r2SCAN meta-GGA run on hexagonal Ho3CuGeS7 in P6_3, (20-21) facet finished: surface energy σ = 0.76 J m⁻²
r2SCAN+U run on CaNdAlO4 in I4mm, (110) surface finished: surface energy σ = 1.47 J m⁻²